GFN1-xTB (tight binding) run on Ge3C (space group Imm2, no. 44) finished: calculated band gap = 0.00 eV
DFT (r2SCAN) run on Co3Ag3SeS5 (space group Cm, no. 8) finished: hole mass (harmonic mean over directions) = 1.160 m_e, highest zone-centre vibration of the computed cell = 409.8 cm⁻¹